Simulation summary

r2SCAN+rVV10 with HSE06 band edges predicts that Zn-site Li in monoclinic SnZnSbAs (Cc) (at the allowed chemical potentials that minimize its formation energy) has a formation energy at the VBM for charge state 0 of 0.90 eV and a formation energy at the VBM for charge state -1 of 0.91 eV.
r2SCAN gives a (0001)-oriented surface of rhombohedral titanium niobium carbide (TiNbC2) (R-3m) (terminated by half a layer of Ti, with C beneath) a surface energy γ of 3.92 J/m².